- O3Ti2 in C2/c, #15: r2SCAN+U shear modulus 72 GPa, Young's modulus 191 GPa; vs experimental value: O3Ti2 (α-Al2O3 type, R-3c): shear modulus 94.51 GPa (296 K, Hill average of single-crystal constants, ultrasonic pulse)